With HSE06, we obtain for Se on Sb's site in TbPtSb (F-43m) (remark: further charges may be stable; 4f levels left out) a (+1/0) defect level above the top of the valence band of 0.81 eV and a (+1/0) defect level below the bottom of the conduction band of 0.00 eV.
With r²SCAN with HSE06 band edges, we obtain for magnesium replacing aluminum in ordered Ga0.875Al0.125P (F-43m) a (0/-1) defect level above the top of the valence band of 0.07 eV and a (0/-1) defect level below the bottom of the conduction band of 2.20 eV.
Calculations on a sulfur vacancy in GaS (P-6m2) (at (x, y, z) = (0, 0, 0.35), Wyckoff 2g) with HSE06 yield a (0/-1) defect level above the top of the valence band of 1.80 eV, a (0/-1) defect level below the bottom of the conduction band of 0.60 eV, a (-1/-2) defect level above the top of the valence band of 2.28 eV and a (-1/-2) defect level below the bottom of the conduction band of 0.12 eV.
With HSE06, we obtain for boron replacing germanium in CaMgGe (Pnma) a (0/-1) defect level above the top of the valence band of 0.00 eV and a (0/-1) defect level below the bottom of the conduction band of 0.29 eV.
With r²SCAN with HSE06 band edges, we obtain for a hydrogen interstitial in BaSi2O2N2 (Pbcn) a (+1/-1) defect level above the top of the valence band of 3.51 eV and a (+1/-1) defect level below the bottom of the conduction band of 0.92 eV.
Calculations on a tungsten interstitial in ceria (CeO2) with DD-RSH-CAM yield a (+3/+2) defect level above the top of the valence band of 2.63 eV and a (+3/+2) defect level below the bottom of the conduction band of 2.32 eV.
With r²SCAN with HSE06 band edges, we obtain for aluminum replacing titanium in ordered Hf0.75Ti0.25O2 (I-42m) (remark: further charges may be stable) a (+3/+1) defect level above the top of the valence band of 0.89 eV, a (+3/+1) defect level below the bottom of the conduction band of 4.27 eV, a (+1/-1) defect level above the top of the valence band of 0.92 eV and a (+1/-1) defect level below the bottom of the conduction band of 4.24 eV.
Calculations on zirconium replacing indium in wurtzite InSb (P63mc) with DD-RSH-CAM yield a (+1/0) defect level above the top of the valence band of 0.45 eV and a (+1/0) defect level below the bottom of the conduction band of 0.00 eV.
With DD-RSH-CAM, we obtain for F on Se's site in Ge2SeS (P21/m) a (+1/-1) defect level above the top of the valence band of 1.03 eV and a (+1/-1) defect level below the bottom of the conduction band of 0.47 eV.
With HSE06, we obtain for a silicon vacancy in ScSiTe3 (P-31m) (remark: further charges may be stable) a (-1/-2) defect level above the top of the valence band of 0.83 eV and a (-1/-2) defect level below the bottom of the conduction band of 0.41 eV.
Calculations on potassium replacing barium in BaLa2Sc2O7 (P42/mnm) with HSE06 (remark: further charges may be stable) yield a (+1/0) defect level above the top of the valence band of 0.44 eV, a (+1/0) defect level below the bottom of the conduction band of 4.89 eV, a (0/-1) defect level above the top of the valence band of 0.46 eV and a (0/-1) defect level below the bottom of the conduction band of 4.87 eV.
Calculations on N on Se's site in Cd2ZnSe2S (Cmc21) with r²SCAN+rVV10 with HSE06 band edges (remark: further charges may be stable) yield a (0/-1) defect level above the top of the valence band of 0.27 eV and a (0/-1) defect level below the bottom of the conduction band of 1.76 eV.